[LAK on r2SCAN geometries] amorphous In-Ga-Zn oxide (In:Ga:Zn = 2:2:1), O atom (bonded to 2 In, 1 Ga and 1 Zn at 1.84 to 2.34 Å), defect-free, quenched sample 1 (remark: such values missed their lab check; a learned potential made the glass): ¹⁷O C_Q = 3.17 MHz
[transition-state theory on optB88-vdW//r2SCAN+rVV10] a-Si₃N₄ with an areal density of 4.3 per nm² for NH₂ and 4.3 per nm² for NH, HfCl4 adsorbed on a full inhibitor layer of 1,2,4-triazole (bound by triazole + NH2* → C2H2N3* + NH3; 3.4 per nm²), less one molecule per cell,, 1.16 nm² supercell, gas pressure 10 Pa (remark: not checked against measurements; one patch of a glass that a learned potential made; the slab has a lower form; with estimated vibrations): log10 of the equilibrium fractional coverage by the intact molecule at 250 °C, ignoring reactions = 0.0